First-principles data

Formula; Symmetry; Theory; Mean density of states in a window of roughly ±0.2 eV centred on EF [states/eV per atom]
As1 Cl1 Hg2; R3m, rhombohedral; r2SCAN+D3(BJ); 0.151